First-principles data

compound & symmetry & method & remark & total-energy difference E − E(ordered P42/mnm) [meV/atom] \\
\hline
PdTa2O6 & P-421m, No. 113 & r2SCAN & - & 2.428 \\
NiTa2O6 & Cmmm, No. 65 & PBEsol+SOC & not the ground state; doubtful: it includes the strain energy of another functional's geometry & 47.51 \\